DFT results

C15 LaFe2 in Fd-3m / r²SCAN+rVV10 / density of states within about 0.2 eV of the Fermi level 0.963 states/eV per atom / spin polarisation near the Fermi level -58.04 % / largest spin moment on one atom 2.620 μB
AlAs$_3$Ga$_4$N$_2$ in R3m, +2% uniaxial strain parallel to [1$\bar{1}$00] / DFT-r2SCAN / volume 17.9 Å³ per atom